Within DFT (r2SCAN), Fe2Pd5 [C2/c, monoclinic] is found to have a net spin moment of 1.18 Bohr magnetons per atom.
MgGa4SnTe4I4 [P3m1] was studied in DFT (r2SCAN), where its net spin moment equals 0.00 Bohr magnetons per atom.
Within r²SCAN+rVV10, Pt3Rh4Se13 [P1, triclinic] is found to have a net spin moment of 0.00 Bohr magnetons per atom.
Within DFT (r2SCAN), MgMn2Fe4Sn6 [Cmmm, orthorhombic] is found to have a net spin moment of 0.00 Bohr magnetons per atom.
Ca2Sc2O5 [Pnma, orthorhombic] was studied in DFT (r2SCAN), where its net spin moment equals 0.00 Bohr magnetons per atom.
Ir2(SO4)3 [R-3, rhombohedral] was studied in hybrid DFT (HSE06), where its net spin moment equals 0.00 Bohr magnetons per atom.
Mn2ThU7N16 [P4/mmm] was studied in DFT (r2SCAN), where its net spin moment equals 0.00 Bohr magnetons per atom.
Within DFT (r2SCAN), CaNi4In [F-43m, cubic] (remark: the magnetic order is undecided) is found to have a net spin moment of 0.10 Bohr magnetons per atom.
Ni2TlPb2Bi4 [Pmn21] was studied in DFT (r2SCAN), where its net spin moment equals 0.00 Bohr magnetons per atom.
Within DFT (r2SCAN), Pt2Ga [Fm-3m] is found to have a net spin moment of 0.00 Bohr magnetons per atom.
Ga4Ge3O12 [P2/m] was studied in hybrid DFT (HSE06), where its net spin moment equals 0.00 Bohr magnetons per atom.
CaSi2Se5 [Cmce, orthorhombic] was studied in HSEsol, where its net spin moment equals 0.00 Bohr magnetons per atom.
Ti6WO15 [P2_1/m, monoclinic] was studied in r²SCAN+rVV10, where its net spin moment equals 0.00 Bohr magnetons per atom.
Within DFT (r2SCAN), ZnAlAsS [Pmn2_1, orthorhombic] is found to have a net spin moment of 0.00 Bohr magnetons per atom.
Within DFT (r2SCAN), LiCuZn4Al2O8 [Pm, monoclinic] is found to have a net spin moment of 0.00 Bohr magnetons per atom.
Within DFT (r2SCAN), Ti3N2F2 [R-3m] (remark: the magnetic order is undecided) is found to have a net spin moment of 0.17 Bohr magnetons per atom.
Within DFT (r2SCAN), YHg2 [P6/mmm, hexagonal] is found to have a net spin moment of 0.08 Bohr magnetons per atom.
NaGeS2 [P-1] was studied in DFT (r2SCAN), where its net spin moment equals 0.00 Bohr magnetons per atom.
RbSbOF4 [P2_1/m, monoclinic] was studied in r²SCAN+rVV10, where its net spin moment equals 0.00 Bohr magnetons per atom.
Within DFT (r2SCAN), CrSi2 [I4/mmm, tetragonal] is found to have a net spin moment of 0.00 Bohr magnetons per atom.
Within vdW-DF-cx, BaSrPt [R-3m, rhombohedral] is found to have a net spin moment of 0.00 Bohr magnetons per atom.
Si2H2S3 [P-42_1c, tetragonal] was studied in HSE06+D3, where its net spin moment equals 0.00 Bohr magnetons per atom.
Within r²SCAN+rVV10, AgMg3GaTe5 [C222_1, orthorhombic] is found to have a net spin moment of 0.00 Bohr magnetons per atom.
Within r²SCAN+rVV10, Ac2GaN3 [C2/c, monoclinic] is found to have a net spin moment of 0.00 Bohr magnetons per atom.